First-principles data

## SnBi2ZrO6 (R3), +1.5% shear strain between [0001] and [1-100]
DFT (PBEsol) results
E(ε) − E(0): 0.248 meV/atom
τ_shear: 0.349 GPa

## Mn3Ni (P-4m2)
MACE-MPA-0 (machine-learned potential) results
cell volume per atom: 11.3 Å³ per atom

## C8CoEu6Fe (P-1)
PET-OMat-S (machine-learned potential) results
modulus of rigidity (Hill average): 30.44 GPa
Hill-averaged Young's modulus: 80.31 GPa
Hill-averaged Poisson ratio: 0.319
polycrystalline P-wave velocity: 4.027 km s⁻¹
polycrystalline transverse sound velocity: 2.075 km s⁻¹
Debye temperature ΘD from the average sound velocity: 271.8 K

## Co2Pt (P-3m1)
WC results
DOS within ~0.2 eV of EF: 0.838 states/eV per atom
mean carrier speed at the Fermi energy: 4.038 10⁵ m/s
spin polarization ratio near the Fermi energy: -57.72 %
highest spin moment of any atom: 1.800 μ_B

## KSe2Yb (P63/mmc)
DFT (PBEsol) results
bulk modulus K: 41 GPa

## CdPb3S2Se2 (R3m), under biaxial strain of -2.25% in the (11-20) plane
GW (G0W0@r2SCAN) results
calculated minimum direct band gap: 0.960 eV

## α-O, uniaxial strain ε = +2% along [010]
BEEF-vdW results
calculated bandgap: 1.52 eV

## Pt2PbGa2 (P63/mmc), on the lattice of Pt2PbSi2
r2SCAN meta-GGA results
DOS within ~0.2 eV of EF: 0.320 states/eV per atom

## As2CaGe (I-42d), at p = 0.5 GPa
HSE06 hybrid DFT results
calculated minimum direct band gap: 1.471 eV

## SrPd2ZnAl (I-4m2)
HSE06 hybrid DFT results
DOS within ~0.2 eV of EF: 0.355 states/eV per atom

## Cs2H5In (P4/mmm)
DFT (PBEsol) results
Debye temperature ΘD from the average sound velocity: 217.2 K

## H3GaNF3 (Aem2), +1.5% biaxial strain in the (010) plane
WC results
remark: doubtful
hole conductivity effective mass (directional harmonic mean): 4.044 m_0